Simulation summary

Within HSE06, ScInN2 (P3m1) is found to have a configurational energy relative to the ordered P-3m1 structure containing 50% unlike pairs of 2.603 meV per atom. Within LDA, Cu2SnIn (P-6m2) (remark: doubtful) is found to have a configurational energy relative to the ordered P-3m1 structure containing 50% unlike pairs of -5.752 meV per atom. BiSnCu2 (P3m1) was studied in r²SCAN (remark: doubtful), where its configurational energy relative to the ordered P-3m1 structure containing 50% unlike pairs equals -1.671 meV per atom.